With r2SCAN+D4, we obtain for Li2CsI3 in P-4m2 (at 4 GPa) an ε_s of 4.9. Calculations on KLuTe2 in R-3m, no. 166 with DFT-PBEsol yield an ε_s of 13.3.